Simulation summary

According to LAK on r²SCAN geometries, an O atom (bonded to 1 In, 2 Ga and 1 Zn at 1.90 to 2.25 Å) in amorphous InGaZnO4 (defect-free, quenched sample 3) (remark: such values missed their lab check; a learned potential made the glass) has a ¹⁷O C_Q of 3.22 MHz.